DFT results

Calculations on orthorhombic La2Zn3Ga5 (Ibam) with DFT (r2SCAN) yield a per-atom electron population of the occupied La(5d) states of 2.3, a band center ε_5d − E_F of occupied La states of -2.47 eV, a per-atom electron population of the occupied La(4f) states of 0.2, a band center ε_4f − E_F of occupied La states of -1.59 eV, a per-atom electron population of the occupied Zn(3d) states of 9.9 and a band center ε_3d − E_F of occupied Zn states of -7.73 eV.
Calculations on monoclinic Mn2Ti3O8 (C2/m) with r²SCAN+U yield an EFG V_zz (Mn) of -1.45 ×10²¹ V/m², an EFG asymmetry (Mn) of 0.61, a size of the Mn NMR quadrupolar coupling C_Q of 11.6 MHz and a highest Mn NQR frequency of 3.27 MHz.
With r²SCAN+rVV10, we obtain for triclinic C30H24N4 (P-1) a calculated a_V (lowest direct gap) of 1.14 eV and a K of 10.5 GPa.
Calculations on tetragonal PrAgSb2 (P4/nmm) with r²SCAN+rVV10 yield an average interband ε₂ between 800 and 2500 nm of 16.